First-principles data

r²SCAN gives the recoil ejection of MoBr from the surface of initially bare Mo(110), then modified (added Br: 4.8 per nm²) (kick along the outward normal to the group MoBr as a whole with ligands that it shared with its neighbours, which has 10 Mo-Mo and 2 Br-Mo bonds to the surface and whose Mo lies 2.13 Å below the highest atom, 0.84 nm² cell at 0 K) a mean Mo-Mo anchoring bond length, pre-kick of 2.87 Å, a mean length of its Br-Mo bonds to the surface before the kick of 2.71 Å, a length of the group's internal Mo-Br bond before the kick of 2.72 Å, a pre-recoil total Bader charge of the fragment of -0.42 e, a q(Mo) of the kicked atom (Bader partitioning, before recoil) of 0.11 e and a mean Bader charge on the bonded Mo neighbors before the kick of 0.10 e.